Computed values

Compound, Space group, Case, Theory, Remark, Energy of the highest saddle above the substitutional guest [eV]
Ta, No. 136, ruthenium hopping between interstitial positions, PBEsol on r2SCAN geometries, the same calculation in r2SCAN missed its lab check, 4.36